{"formula": "product complex of the gas-phase ligand exchange TiH2CpCl + SiH4 → TiH3Cp + SiH3Cl", "case": "singlet", "xc": "ωB97X-D3(BJ)", "Mayer BO (Ti-H, longer additional reactant–reactant bond)": 0.24, "net charge of the first reactant fragment from Hirshfeld population analysis [e]": -0.11}